* KEuC2O6 (C2/c): r2SCAN hole mass (along b) 1.4 m_e, hole mass (at 9° from the normal to the bc plane) 2.3 m_e, hole mass (at 9° from c) 16 m_e
* VHfI6 (P-31m): r²SCAN+U+rVV10 hole mass (in the ab plane) 10 m_e, hole mass (along c) 6.6 m_e
* Fr2PoBr2Cl4 (I4/mmm): r²SCAN+rVV10 hole mass (in the ab plane) 2.9 m_e, hole mass (along c) 0.92 m_e
* C7H16AgN3O4 (P-1): r²SCAN+rVV10 hole mass (at 12° from the normal to the bc plane) 10 m_e, hole mass (at 16° from c) 24 m_e
* Li3CuNp2S6 (C2/m): r2SCAN hole mass (along [101]) 3.1 m_e, hole mass (along b) 4.2 m_e, hole mass (along [10−1]) 6.1 m_e
* TbCsS2 (R-3m): r²SCAN+rVV10 hole mass (in the ab plane) 0.67 m_e, hole mass (along c) 4.6 m_e
* La2SeF4 (R-3m): r2SCAN hole mass (in the ab plane) 1.0 m_e
* EuRbFr2Cl6 (R-3m): r²SCAN+rVV10 hole mass (in the ab plane) 4.0 m_e, hole mass (along c) 11 m_e